DFT results

1. cubic silver selenide (AgSe3) [#229]: DFT-PBEsol ω_max(Γ) of the simulation cell 161.0 cm⁻¹
2. tetragonal gallium telluride (GaTe) [#140]: DFT (LDA) ω_max(Γ) of the simulation cell 226.2 cm⁻¹
3. tetragonal Ta2Al2Bi2LiKO12 [#107]: MACE-MPA-0+D3(BJ) (machine-learned potential) ω_max(Γ) of the simulation cell 974.8 cm⁻¹
4. Si2GeC [P-4m2]: PET-MAD-S 1.6 (machine-learned potential) ω_max(Γ) of the simulation cell 648.8 cm⁻¹